Calculated properties

At the OFR2 level, the ordered Zr$_{0.5}$Ti$_{0.5}$O$_{2}$ (100) surface (P$\bar{4}$2$_{1}$m, No. 113) (d$_{slab}$ = 11.8 Å) shows an E$_{vac}$ − E$_{VBM}$ of 7.2 eV.
According to DFT (PBEsol), the Fe$_\text{Zn}$ defect (site 1 of 2) in ordered Cd$_{0.4}$Zn$_{0.6}$Se (Cm, No. 8) (1-in-9 replacement) has a total magnetic moment per cell of 4.002 Bohr magnetons and a maximum local spin moment of 3.221 Bohr magnetons.
According to rVV10, a sheet of HfZrSe3Te (C2/m) (1 layer) has an electron affinity χ of 5.2 eV.
According to DFT (LDA), the neutral V$_\text{Sn}$ defect in Zr-Sn compound Zr$_{2}$Sn (I4/mmm, No. 139) (27-atom supercell, Sn-rich conditions) (remark: doubtful: it includes the strain energy of another functional's geometry) has a ΔE$_{f}$ of 3.3 eV.
At the rMS-RPBEl level, MnCuSn$_{2}$S$_{6}$ (manganese copper tin sulfide) (Pm, No. 6) shows a N(E) within ~0.4 eV of E$_{F}$ of 0.220 states/eV per atom, a spin polarization near the Fermi level of 25.48 % and a maximum local spin moment of 4.096 Bohr magnetons.
According to SOGGA, the Ga$_\text{Mg}$ defect (site 1 of 4) in Mg-In-Al compound Mg$_{9}$In$_{2}$Al (P4/mmm, No. 123) (1-in-36 replacement) has a ΔE$_{sub}$ of -0.1 eV.
At the DD-r2SCANH level, Al$_{5}$N$_{3}$O$_{3}$ (Pmm2, No. 25) shows a calculated largest gap near E$_{F}$ of 6.647 eV and a calculated HOMO-LUMO gap of 6.647 eV.
At the DFT (r2SCAN) level, K$_{2}$AgAuZrS$_{4}$ (C222, No. 21) (remark: doubtful: it includes the strain energy of another functional's geometry) shows a mixing enthalpy with respect to C222 K$_{2}$Ag$_{2}$ZrS$_{4}$ and C222 K$_{2}$Au$_{2}$ZrS$_{4}$ of 1.279 meV/atom.
According to DFT (r2SCAN), the ordered ZrSb$_{0.5}$As$_{0.25}$P$_{0.25}$ (11$\bar{2}$0) surface (P$\bar{3}$m1, No. 164) (d$_{slab}$ = 9.6 Å) has a N(E) within ~0.2 eV of E$_{F}$ of 0.446 states/eV per atom.
According to DFT (PBEsol), the neutral V$_\text{Mn}$ defect in Ca-Mn-Bi compound CaMn$_{2}$Bi$_{2}$ (P$\bar{3}$m1, No. 164) (30-atom simulation cell) (remark: doubtful: the moment doesn't fit the electron count, so bands are partly filled on this k-mesh) has a total magnetic moment per cell of 4.284 Bohr magnetons and a maximum local spin moment of 3.984 Bohr magnetons.
At the DFT (r2SCAN) level, a neutral C-on-Si antisite in Sc2Mn2CSi2 (I4/mmm) (35-atom cell) shows a N(E) within ~0.4 eV of E$_{F}$ of 0.621 states/eV per atom, a spin polarization near the Fermi level of 3.52 %, a total magnetic moment per cell of 16.53 Bohr magnetons and a maximum local spin moment of 2.575 Bohr magnetons.
According to hybrid DFT (HSE06), the Co-Pd-Ni compound Co$_{2}$PdNi$_{2}$ (I4/mmm, No. 139) (remark: doubtful: it includes the strain energy of another functional's geometry) has a ΔE$_{f}$ of -0.1 eV per atom.